Task: estimate the r2SCAN result for CoSbS in Pbca.
Answer: avg. Bader vol. (Co) 11.4 Å^3, avg. Bader vol. (Sb) 20.7 Å^3 and avg. Bader vol. (S) 18.3 Å^3

Task: estimate the r2SCAN result for TaZn2 in Fd-3m.
Answer: avg. Bader vol. (Ta) 17.1 Å^3 and avg. Bader vol. (Zn) 13.2 Å^3

Q: What does r2SCAN give for Au10In3 in P63/m?
A: The avg. Bader vol. (Au) is 19.2 Å^3 and the avg. Bader vol. (In) is 15.2 Å^3.

Task: estimate the r2SCAN result for MgMnNi4 in No. 216.
Answer: avg. Bader vol. (Mg) 5.3 Å^3, avg. Bader vol. (Mn) 13.1 Å^3 and avg. Bader vol. (Ni) 14.0 Å^3

Q: What does r2SCAN give for BaMo2O4(PO4)2 in No. 14?
A: The avg. Bader vol. (Ba) is 24.3 Å^3, the avg. Bader vol. (Mo) is 9.0 Å^3, the avg. Bader vol. (P) is 2.8 Å^3 and the avg. Bader vol. (O) is 15.0 Å^3.

Q: What does r2SCAN give for Lu2MoO6 in C2/c?
A: The avg. Bader vol. (Lu) is 11.6 Å^3, the avg. Bader vol. (Mo) is 9.3 Å^3 and the avg. Bader vol. (O) is 12.9 Å^3.

Task: estimate the r2SCAN result for SrMg9Ir2 in No. 141.
Answer: avg. Bader vol. (Sr) 22.9 Å^3, avg. Bader vol. (Mg) 11.8 Å^3 and avg. Bader vol. (Ir) 64.4 Å^3

Task: estimate the r2SCAN result for Zr5Ga3S in No. 193.
Answer: avg. Bader vol. (Zr) 16.2 Å^3, avg. Bader vol. (Ga) 24.4 Å^3 and avg. Bader vol. (S) 18.9 Å^3

Q: What does r²SCAN+rVV10 give for (NH4)2MgF4 in No. 14?
A: The avg. Bader vol. (N) is 14.7 Å^3, the avg. Bader vol. (H) is 2.3 Å^3, the avg. Bader vol. (Mg) is 4.5 Å^3 and the avg. Bader vol. (F) is 14.4 Å^3.

Q: What does r²SCAN+rVV10 give for Tl2Pb3HgCl8 in No. 160?
A: The avg. Bader vol. (Tl) is 36.5 Å^3, the avg. Bader vol. (Pb) is 24.5 Å^3, the avg. Bader vol. (Hg) is 47.1 Å^3 and the avg. Bader vol. (Cl) is 34.9 Å^3.

Task: estimate the r²SCAN+U result for BiNiRhO6 in P42nm.
Answer: avg. Bader vol. (Bi) 13.0 Å^3, avg. Bader vol. (Ni) 8.5 Å^3, avg. Bader vol. (Rh) 10.3 Å^3 and avg. Bader vol. (O) 11.9 Å^3

Task: estimate the r2SCAN result for SrCaOTe in No. 129.
Answer: avg. Bader vol. (Sr) 19.4 Å^3, avg. Bader vol. (Ca) 13.3 Å^3, avg. Bader vol. (O) 17.1 Å^3 and avg. Bader vol. (Te) 50.3 Å^3

Task: estimate the r2SCAN result for Ca14MgAl in No. 38.
Answer: avg. Bader vol. (Ca) 33.9 Å^3, avg. Bader vol. (Mg) 72.0 Å^3 and avg. Bader vol. (Al) 70.2 Å^3

Q: What does r2SCAN give for Ni2SiAs in No. 61?
A: The avg. Bader vol. (Ni) is 11.7 Å^3, the avg. Bader vol. (Si) is 12.0 Å^3 and the avg. Bader vol. (As) is 17.2 Å^3.

Q: What does r²SCAN+rVV10 give for Cs6NiSi2S8 in No. 2?
A: The avg. Bader vol. (Cs) is 39.0 Å^3, the avg. Bader vol. (Ni) is 13.7 Å^3, the avg. Bader vol. (Si) is 5.8 Å^3 and the avg. Bader vol. (S) is 35.8 Å^3.

Task: estimate the r²SCAN+U result for Ti4O3F9 in No. 5.
Answer: avg. Bader vol. (Ti) 7.1 Å^3, avg. Bader vol. (O) 16.3 Å^3 and avg. Bader vol. (F) 14.8 Å^3

Task: estimate the r2SCAN result for LiNi3Ge in Cmcm.
Answer: avg. Bader vol. (Li) 2.7 Å^3, avg. Bader vol. (Ni) 12.4 Å^3 and avg. Bader vol. (Ge) 14.7 Å^3

Task: estimate the r2SCAN result for PtGa5 in No. 11.
Answer: avg. Bader vol. (Pt) 22.3 Å^3 and avg. Bader vol. (Ga) 16.5 Å^3

Q: What does r2SCAN give for Mo2Mn4Zn3C3 in No. 15?
A: The avg. Bader vol. (Mo) is 14.2 Å^3, the avg. Bader vol. (Mn) is 10.3 Å^3, the avg. Bader vol. (Zn) is 15.3 Å^3 and the avg. Bader vol. (C) is 9.5 Å^3.

Task: estimate the r2SCAN result for NaLa2OsO6 in P21/c.
Answer: avg. Bader vol. (Na) 7.2 Å^3, avg. Bader vol. (La) 18.3 Å^3, avg. Bader vol. (Os) 10.6 Å^3 and avg. Bader vol. (O) 13.4 Å^3

Task: estimate the r²SCAN+rVV10 result for Ca2MgZnBi4 in No. 119.
Answer: avg. Bader vol. (Ca) 15.7 Å^3, avg. Bader vol. (Mg) 7.3 Å^3, avg. Bader vol. (Zn) 21.4 Å^3 and avg. Bader vol. (Bi) 41.5 Å^3

Task: estimate the r2SCAN result for Sc2CoPt in No. 225.
Answer: avg. Bader vol. (Sc) 10.3 Å^3, avg. Bader vol. (Co) 18.6 Å^3 and avg. Bader vol. (Pt) 28.0 Å^3

Q: What does r2SCAN give for Sr5Ti2N6 in No. 15?
A: The avg. Bader vol. (Sr) is 19.3 Å^3, the avg. Bader vol. (Ti) is 8.8 Å^3 and the avg. Bader vol. (N) is 21.0 Å^3.

Q: What does r2SCAN give for La2Cu4Zn3Ga in No. 115?
A: The avg. Bader vol. (La) is 22.3 Å^3, the avg. Bader vol. (Cu) is 17.1 Å^3, the avg. Bader vol. (Zn) is 16.7 Å^3 and the avg. Bader vol. (Ga) is 18.5 Å^3.

Q: What does r2SCAN give for LaRh2GeP in No. 129?
A: The avg. Bader vol. (La) is 19.8 Å^3, the avg. Bader vol. (Rh) is 18.0 Å^3, the avg. Bader vol. (Ge) is 15.8 Å^3 and the avg. Bader vol. (P) is 16.3 Å^3.

Task: estimate the r2SCAN result for Cd6TiO8 in No. 225.
Answer: avg. Bader vol. (Cd) 14.5 Å^3, avg. Bader vol. (Ti) 6.8 Å^3 and avg. Bader vol. (O) 13.3 Å^3

Task: estimate the r²SCAN+U result for K3Cu2NiF9 in No. 5.
Answer: avg. Bader vol. (K) 17.4 Å^3, avg. Bader vol. (Cu) 8.6 Å^3, avg. Bader vol. (Ni) 8.5 Å^3 and avg. Bader vol. (F) 13.2 Å^3

Task: estimate the r2SCAN result for Co2Ni3Rh2 in No. 12.
Answer: avg. Bader vol. (Co) 10.4 Å^3, avg. Bader vol. (Ni) 10.9 Å^3 and avg. Bader vol. (Rh) 14.4 Å^3

Task: estimate the r2SCAN result for Mg2SnS in No. 166.
Answer: avg. Bader vol. (Mg) 6.4 Å^3, avg. Bader vol. (Sn) 40.8 Å^3 and avg. Bader vol. (S) 30.5 Å^3

Q: What does r2SCAN give for Fe3Ni in No. 223?
A: The avg. Bader vol. (Fe) is 11.4 Å^3 and the avg. Bader vol. (Ni) is 12.7 Å^3.

Q: What does r2SCAN give for Mg2Ag5Zn5 in No. 12?
A: The avg. Bader vol. (Mg) is 5.9 Å^3, the avg. Bader vol. (Ag) is 20.9 Å^3 and the avg. Bader vol. (Zn) is 15.3 Å^3.

Task: estimate the r2SCAN result for LaMgZn2Al in No. 119.
Answer: avg. Bader vol. (La) 24.4 Å^3, avg. Bader vol. (Mg) 7.3 Å^3, avg. Bader vol. (Zn) 26.7 Å^3 and avg. Bader vol. (Al) 20.9 Å^3